Calculated properties

With DFT-r2SCAN, we obtain for LaScGa$_{2}$ (110) (space group Fm$\bar{3}$m) (film thickness 7.5 Å) a surface energy of 1.05 J/m^2.
Calculations on Rb$_{2}$K$_{2}$CdP$_{2}$ (11$\bar{2}$0) (space group R$\bar{3}$m) (film thickness 5.8 Å) with DFT-PBEsol yield a surface energy of 0.21 J/m^2.
With r²SCAN+rVV10, we obtain for Mn$_{5}$FeCo$_{6}$ (010) (space group Cmmm) (film thickness 17.9 Å) (remark: doubtful: it includes the strain energy of another functional's geometry) a surface energy of 2.74 J/m^2.
Calculations on YAu$_{2}$ (001) (space group I4/mmm) (film thickness 17.9 Å) with DFT-r2SCAN yield a surface energy of 1.31 J/m^2.
With DFT-PBEsol, we obtain for the (010) surface of Sc2MnRh3 (space group Cmmm) (13.1 Å film) a surface energy of 1.89 J/m^2.
With DFT-HSE06, we obtain for hexagonal YH$_{3}$O$_{3}$ (0001) (space group P6$_{3}$/m) (film thickness 3.5 Å) a surface energy of 0.14 J/m^2.
With DFT-PBEsol, we obtain for ScSeS (001) (space group C2/m) (film thickness 5.0 Å) a surface energy of 0.25 J/m^2.
Calculations on the (110) surface of zinc-blende BP (space group F-43m) (4.8 Å film) with r²SCAN+rVV10 (remark: doubtful: it includes the strain energy of another functional's geometry) yield a surface energy of 2.34 J/m^2.